Computed values

We ran r2SCAN+rVV10 on PrSeBr (No. 14) (remark: 4f moments left out) and found that its magnetic moment per atom is 0.00 μB per atom.
When Cu2Al2TeSe3 (C2) is calculated with r2SCANh, the magnetic moment per atom is 0.00 μB per atom.
We ran HSE06+D3 on Cu$_{2}$ZnSiTe$_{2}$S$_{2}$ (No. 1) and found that its magnetic moment per atom is 0.00 μB per atom.
We ran DFT-HSE06 on TbTiTaO6 (Pmn21) (remark: 4f moments left out) and found that its magnetic moment per atom is 0.00 μB per atom.
We ran DFT-r2SCAN on ZnAl (No. 166) and found that its magnetic moment per atom is 0.00 μB per atom.
When NiC$_{2}$O$_{4}$ (No. 14) is calculated with DFT-HSE06, the magnetic moment per atom is 0.00 μB per atom.
When Ca2Ag5Zn5 (Pmmm) is calculated with DFT-r2SCAN, the magnetic moment per atom is 0.00 μB per atom.
We ran r2SCAN+rVV10 on SrO3 (Aea2) and found that its magnetic moment per atom is 0.00 μB per atom.
We ran DFT-r2SCAN on Ba$_{5}$O$_{4}$ (No. 87) and found that its magnetic moment per atom is 0.00 μB per atom.
We ran r2SCAN0 on Be$_{31}$CoO$_{32}$ (No. 42) (remark: the magnetic order is undecided) and found that its magnetic moment per atom is 0.05 μB per atom.
We ran r2SCAN+U on BaY$_{2}$CoO$_{5}$ (No. 62) and found that its magnetic moment per atom is 0.00 μB per atom.
When ordered PbZr$_{0.8}$Ti$_{0.2}$O$_{3}$ (No. 8) is calculated with r2SCAN+rVV10, the magnetic moment per atom is 0.00 μB per atom.
When La15Mo8SbO48 (Cm) is calculated with HSEsol, the magnetic moment per atom is 0.00 μB per atom.
When La$_{11}$Rh$_{4}$In$_{9}$ (No. 65) is calculated with r2SCAN+rVV10, the magnetic moment per atom is 0.00 μB per atom.
When OsGa$_{31}$Sb$_{8}$As$_{24}$ (No. 8) is calculated with r2SCAN+rVV10, the magnetic moment per atom is 0.00 μB per atom.
We ran DFT-r2SCAN on La$_{3}$Pd$_{3}$Au$_{2}$ (No. 189) and found that its magnetic moment per atom is 0.00 μB per atom.